- Tc2Pt in P-62m: PBE heat of formation -0.16 eV/atom
- CsNaHg2S3 in Pmm2: r2SCAN+rVV10 net spin moment 0.00 μB/atom
- LaOs2P2 in I4/mmm: r2SCAN heat of formation -0.88 eV/atom
- chalcopyrite lithium indium telluride in I-42d: HSEsol calculated min. direct gap 2.31 eV, calculated band-gap energy (incl. SOC) 2.02 eV, mass per unit volume 4.87 g/cm³, E_hull (compound itself excluded from the hull) -35 meV per atom; vs measured: band gap = 1.5 eV (tetragonal, direct), band gap = 1.46 eV (chalcopyrite), density = 4.87 g/cm³ (tetragonal)
- PrMn2As3O12 in P3: r2SCAN volume per atom 11.2 Å³ per atom
- LiBePO4 in P21/c: GW (G0W0 from r2SCAN) calculated E_g 10.12 eV
- SrBeGeO4 in Cc: HSE06 volume per atom 12.7 Å³ per atom
- Mg3SiS4Br2 in I41/amd: HSE06 calculated min. direct gap 1.38 eV
- RbBiFe2O5 in Cmc21: r2SCAN+rVV10 maximum local moment m_max 3.47 μB, net magnetization 0.00 T, energy of the lowest non-ferromagnetic order relative to the ferromagnetic state -396 meV per magnetic atom
- SrCd2TeO6 in P21: r2SCAN+rVV10 volume per atom 13.0 Å³ per atom
- Fe5Co2Si in Fm-3m: r2SCAN mass per unit volume 7.80 g/cm³, E_hull (compound itself excluded from the hull) 35 meV per atom, cohesion energy 4.88 eV/atom, total density of states (TDOS) at E_F 0.34 per eV per atom
- Li5DyS4 in R-3m: r2SCAN mass per unit volume 2.99 g/cm³, E_hull (compound itself excluded from the hull) 45 meV per atom